Calculated properties

Compound, Method, Interface energy E_int [J/m²]
CaAl₂ contact on InAlAs₂(001), r2SCAN meta-GGA, -0.54
Y2In on Ge(001), r2SCAN meta-GGA, -1.23
Ti₃Pd₅ contact on ZnTe(001), r2SCAN meta-GGA, 0.52
ZrRu contact on GaN(0001̄), r2SCAN meta-GGA, 1.09